Formula & Space group & Case & Theory & Result & observed \\
\hline
fluorite CdF2 & Fm-3m & +1.6% biaxial strain in the (001) plane & DFT-LDA & computed band gap 2.84 eV & unstrained CdF2 (Fm-3m): band gap 8.0 eV (approximate value) \\
cubic Cs3F4Rb & Pm-3m & - & DFT (PBEsol) & shear sound speed (polycrystalline) 1.592 km s⁻¹; elastic Debye temperature θ_D 180.1 K & - \\